| Compound | Symmetry | Method | Density of electronic states g(E) within roughly 0.4 eV on either side of the Fermi level [states/eV per atom] |
|---|---|---|---|
| Al3B5N5P3 | P3m1 | SCAN+rVV10 | 0.283 |